Simulation summary

Crystal & Symmetry & System & Functional & Lowest q = 0 optical phonon frequency ν$_{opt}$ (minus sign if imaginary) [cm^-1] \\
\hline
UFe2P2 & P4/nmm & +1.5% biaxial strain in the (001) plane & MACE-MPA-0 (machine-learned potential) & 57.61 \\
TiGe$_{2}$O$_{6}$ & P$\bar{3}$1m & - & DFT-PBEsol & 154.1 \\
MgRb$_{2}$IBr$_{3}$ & Immm & - & PET-MAD-S 1.6+D3(BJ) (machine-learned potential) & 15.89 \\
Ti6Sc2N & P-3m1 & - & DFT-HSE06 & 129.4 \\